HSE06 run on GeS2 (space group I-42d), In_{Ge} center, site fraction 1/16 (remark: doubtful) finished: total spin magnetic moment of the cell = 1 Bohr magnetons
MS-PBEl run on Ga5Al2As5Sb2 (space group Cm), V_{Sb}^{0} center (next to 3 Al and 1 Ga), supercell of 42 atoms (remark: doubtful: the moment doesn't fit the electron count, so bands are partly filled on this k-mesh) finished: total spin magnetic moment of the cell = 0.743 Bohr magnetons, highest spin magnetic moment among all atomic sites = 0.051 Bohr magnetons
LAK run on cinnabar (HgS) (space group P3_221), Re_{Hg} center, site fraction 1/12 finished: total spin magnetic moment of the cell = 1 Bohr magnetons, highest spin magnetic moment among all atomic sites = 1.109 Bohr magnetons
TPSS run on Rb2Sn2O3 (space group R-3m), Bi_{Sn} center, dopant: Bi, 25% (remark: doubtful) finished: total spin magnetic moment of the cell = 0.358 Bohr magnetons, highest spin magnetic moment among all atomic sites = 0.083 Bohr magnetons
HSE06 run on Ga3AlNP3 (space group P3m1), Zn substituting for Ga (next to 1 N), 1 in 12 (remark: doubtful) finished: total spin magnetic moment of the cell = 0.000 Bohr magnetons, highest spin magnetic moment among all atomic sites = 0.000 Bohr magnetons
PBEsol run on AgNCO (space group R-3), Cr_{Ag} center, site fraction 1/6 finished: total spin magnetic moment of the cell = 5 Bohr magnetons, highest spin magnetic moment among all atomic sites = 3.401 Bohr magnetons
r2SCAN+rVV10 run on Ca4Al5NiO13 (space group P1), two solute atoms near each other (remark: doubtful: the cell isn't fully relaxed) finished: total spin magnetic moment of the cell = 6 Bohr magnetons, highest spin magnetic moment among all atomic sites = 1.967 Bohr magnetons, pair interaction energy (negative = attractive) = -0.097 eV
HISS run on AgZn2AlS4 (space group I-42m), Hg_{Al} center, site fraction 1/4 (remark: doubtful) finished: total spin magnetic moment of the cell = 1 Bohr magnetons